Simulation summary

We ran HSE06 ΔSCF on r²SCAN+rVV10 geometries on a surface Hf atom (bonded to 6 O, and to O of the adsorbate; 1.9 Å below the adsorbate-free surface's top heavy atom) beside the adsorbed product of the step O-Hf(NEt2)3* + H2O → O-Hf(NEt2)2(OH)* + HNEt2 (earlier: Hf(NEt2)4 binds at O-H and loses NEt2 as HNEt2) on hydroxylated monoclinic HfO2(-111), with 2.3 terminal OH and 2.3 bridging OH per nm² (coverage 0.76 per nm²) (remark: its lab check passed, but had no case like this; the product may have lower forms; less sure for a transition metal in a compound) and found that its core-level Hf 4f7/2 binding-energy shift (relative to the substrate's own line) is 0.01 eV.